(1 0 0)-oriented LiC surface [Immm], film 7.3 angstroms in thickness by HSE06@PBE → calculated E_g^dir 4.891 eV
PtS2 [P-3m1], sheet, 1 layer by rev-vdW-DF2 → calculated E_g^dir 1.887 eV
(1 0 0)-oriented In4GaPAs4 surface [I-4m2], film 8.4 angstroms in thickness by HSE06 → calculated E_g^dir 1.613 eV
(0 1 0)-oriented HfZrO4 surface [Pc], film 5.0 angstroms in thickness by HSE06@PBE → calculated E_g^dir 5.300 eV
Ga3NO3 [P63/m], (0001) surface, 4.7 Å film by HSE06@PBE → calculated E_g^dir 2.134 eV
corundum-type Ga2O3 by PBE0@PBE → calculated E_g^dir 4.884 eV; vs measured: smallest direct gap = 5.3 eV (α (corundum))
(11-20)-oriented 2H-AlP surface, film 15.5 angstroms in thickness by LDA → calculated E_g^dir 1.815 eV; vs measured: bulk AlP (zincblende, F-43m): smallest direct gap = 3.62 eV (300 K, excitonic gap, photoluminescence)
(0 1 0)-oriented MgSn2O3 surface [P21/m], film 4.0 angstroms in thickness by HSE06@PBE → calculated E_g^dir 3.442 eV
In2SeS [P-3m1], 2D form, 1 layer thick by HSE06@PBE → calculated E_g^dir 2.502 eV
(11-20)-oriented HCdOCl surface [P63mc], film 9.1 angstroms in thickness by PBE → calculated E_g^dir 2.932 eV
(11-20)-oriented CdMgSSe surface [R3m], film 8.4 angstroms in thickness by HSE06@PBE → calculated E_g^dir 3.030 eV
Sb2Te3 [Pnma] by PBE+D3 → calculated E_g^dir 0.453 eV